Computed values

Crystal & Space group & Method & Computed band gap E$_{g}$ [eV] \\
\hline
orthorhombic CaHfO$_{3}$ & Pnma, orthorhombic & HSE & 6.15 \\